Computed values

Crystal, Symmetry, Theory, "Electrons per atom (filled shells, Sn 5s)", "Band centre from the valence band top (filled shells, Sn 5s) [eV]", "Electrons per atom (filled shells, Sn 5p)", "Electrons per atom (filled shells, Se 4p)", "Band centre from the valence band top (filled shells, Se 4p) [eV]"
MgSnSe2, R-3m, r2SCAN, 1.9, -6.44, 1.6, 5.0, -3.65